First-principles data

isolated slab with 6 metal-atom layers built from bulk P42/nmc Hf0.5Zr0.5O2 in the (001) orientation, indexed on a 3.6 × 3.6 × 5.2 Å cell, Hf and Zr in alternate planes, with 4 H2O taken up on each face per 26 Å² cell by r²SCAN+rVV10 (remark: not checked against measurements; it may have no barrier to the lower form; some molecules are loosely bound and turn easily; sensitive to the arrangement of H; only metastable) → mean Bader charge of H2O bound to no cations (at the face with the lower vacuum level) 0.00 e, average bond length of 2-fold cation-coordinated H2O at the termination with the lower vacuum level 2.44 Å, average Bader charge q(H2O) at sites with 2 nearest-neighbour cations on the face of lower vacuum level -0.02 e